Calculated properties

HSE06+SOC run on Hg₀.₁₂₅Zn₀.₈₇₅S₀.₆₈₇₅Te₀.₃₁₂₅–Zn₀.₉₃₇₅Cd₀.₀₆₂₅Se heterointerface, pseudomorphic on GaAs(110) finished: conduction band offset of Zn₀.₉₃₇₅Cd₀.₀₆₂₅Se with respect to Hg₀.₁₂₅Zn₀.₈₇₅S₀.₆₈₇₅Te₀.₃₁₂₅ = 0.119 eV, valence band offset of Hg₀.₁₂₅Zn₀.₈₇₅S₀.₆₈₇₅Te₀.₃₁₂₅ with respect to Zn₀.₉₃₇₅Cd₀.₀₆₂₅Se = 0.338 eV, theoretical energy gap of Hg₀.₁₂₅Zn₀.₈₇₅S₀.₆₈₇₅Te₀.₃₁₂₅ = 1.778 eV, theoretical energy gap of Zn₀.₉₃₇₅Cd₀.₀₆₂₅Se = 2.234 eV